Simulation summary

Crystal; Symmetry; Case; Theory; Remark; Result
Si5C3; P3m1, trigonal; (11-20) surface plane, d_slab = 6.3 Å; HSE03; -; ionization potential 4.77 eV
ZrCrGe; P-62m; (10-10) surface, 5.8 Å film; DFT-PBEsol; -; "average nearest-neighbor distance 2.561 Å; extent of the slab's atomic coordinates along the surface normal 4.368 Å; shortest interatomic distance d_min 2.444 Å"
InAl3AsSb3; Amm2; neutral Al-on-In antisite, 32-atom cell, from the pure elements; DFT-HSE06; doubtful: it includes the strain energy of another functional's geometry; defect formation enthalpy ΔH_f -0.18 eV
Zr2Ni7; C2/m; (001) surface, 17.9 Å film; PET-OMat-S (machine-learned potential); -; surface energy γ 2.14 J/m^2
AgBi3O4Br2; Amm2, orthorhombic; Pb_{Bi} (site 2 of 3), on 1 of 9 sublattice sites; DFT-r2SCAN; -; "total spin magnetic moment of the cell 1 μB; highest spin moment of any atom 0.428 μB"
YZnFeO6; P312, trigonal; -; DFT-r2SCAN; -; formation energy per atom -1.67 eV/atom
HfNb2Ge; Cmcm; (001) surface, 8.1 Å film; DFT-r2SCAN; -; "average nearest-neighbor distance 2.714 Å; extent of the slab's atomic coordinates along the surface normal 6.228 Å; shortest interatomic distance d_min 2.694 Å"
CuGeO3; -; sheet; DFT-HSE06; -; ionization potential 8.17 eV
CuAsF5; C2/c, monoclinic; sheet, 1 monolayer; rVV10; not the ground state; cleaving energy 0.32 J/m^2
Pt4InP; P4/mmm, tetragonal; P_{In}^{0}, 24-atom simulation cell; DFT-r2SCAN; -; "avg. 1NN radial relaxation around the defect (+ outward, − inward) -0.165 Å; maximum change in position of a host atom 0.366 Å"
kesterite-type MgCu2SnSe4; -; Bi_{Sn}, on 1 of 4 sublattice sites; DFT-r2SCAN; -; "unit cell dimension a 5.783 Å; lattice parameter c 11.63 Å; average of the 4 shortest interatomic distances from the doping site 2.765 Å; ΔV_atom/V_atom 1.317 %"
In6NPAs4; Pm, monoclinic; Te_{As} (site 2 of 4), on 1 of 8 sublattice sites; DFT-r2SCAN; -; calculated HOMO-LUMO gap 0.000 eV
SrCuP; P-6m2, hexagonal; He_{i}^{0}, 24-atom supercell, referenced to the pure elements; MS-PBEl; doubtful: it includes the strain energy of another functional's geometry; defect formation enthalpy ΔH_f 1.15 eV
MoSn2; I4/mcm, tetragonal; Mo_{Sn}^{0}, 24-atom simulation cell; PBEsol+DMFT; -; "largest paramagnetic-state d-shell local moment at long times 0.300 μB; max. instantaneous d moment 1.895 μB"
Cr2PdTe6; P-31m, trigonal; sheet, 2 ML; vdW-DF-C09; -; magnetization M 0.58 μ_B/atom
TiCu2Ge; P4/mmm, tetragonal; Si_{Ge}, Si doping level: 25%; MS1; -; DOS within ~0.4 eV of E_F 0.538 states/eV per atom